DFT results

When the reaction O-H* + O-Zr(NEtMe)3* → (O)2Zr(NEtMe)2* + HNEtMe (later ligand exchange; following O-H* + Zr(NEtMe)4 → O-Zr(NEtMe)3* + HNEtMe; the grafted Zr is bonded to one O of the surface) on a-SiO$_{2}$ with 4.1 OH/nm² (surface supercell of 1.45 nm²) is calculated with HSE06-D3(BJ)//r2SCAN+rVV10 (remark: r2SCAN+rVV10 missed its lab check on barriers; may be largely strain; one patch of a glass that a learned potential made), the reaction barrier is 0.21 eV, the barrier for the back reaction of the adsorbed products is 0.88 eV and the maximum uphill energy along the full pathway through desorption, from any state to any later one is 0.61 eV.

When the etch step (*Si)2(*SiCl)SiCl → the surface without it + SiCl2(g) (SiCl2 leaving, with its neighbour's Cl; biaxially strained by -2%) on (2×1)-reconstructed Si(100) surface with each dimer atom capped by a single Cl (in-plane cell area of 1.14 nm²) is calculated with rev-vdW-DF2//r2SCAN+rVV10 (remark: r2SCAN+rVV10 missed its lab check on barriers; for the first to leave a perfect terrace), the activation barrier is 3.97 eV and the largest forward energy span between any two states of the reaction profile, including desorption is 4.48 eV.

When the reaction O-H* + hexyne → O-(hexyne·H)* (hexyne = 3-hexyne) on β-Si$_{3}$N$_{4}$(0001) surface terminated with 6.0 OH nm⁻² and 6.0 NH nm⁻² (supercell area of 1.50 nm²) is calculated with r2SCAN+rVV10 (remark: this method missed its lab check on barriers; the slab has a lower form), the activation barrier relative to the adsorbed state is 1.84 eV and the apparent barrier (transition state vs. separated reactants) is 1.19 eV.

We ran rev-vdW-DF2//r2SCAN+rVV10 on the reaction SiCl2* → SiCl* + Cl* (decomposition of an adsorbed fragment; the group's Cl moves to a surface Si atom that is two bonds from its site) bridging the two atoms of one dimer (Si and Si) on otherwise clean Si$_{0.5}$Ge$_{0.5}$(001)-(2×1) strained to the Si lattice constant (−2.0%) (surface supercell of 2.36 nm²) (remark: r2SCAN+rVV10 missed its lab check on barriers; one random arrangement of the alloy) and found that its reaction barrier is 0.40 eV and its activation energy of the reverse reaction is 0.54 eV.